First-principles data

baddeleyite-type hafnium(IV) oxide, Ni_Hf center, charge -2, spin 1, about C1 symmetry, nucleus: Hf with 7 O at 1.97 to 2.28 Å, 3.78 Å from the atom with the most spin
functional: DD-PBE0 on HSE06 geometries
remark: hardly checked against measurements for such a metal; the isotropic part lacks core polarization
isotropic ¹⁷⁷Hf hyperfine coupling a: 6.55 MHz
axial ¹⁷⁷Hf hyperfine coupling b (A∥ = a + 2b): 0.36 MHz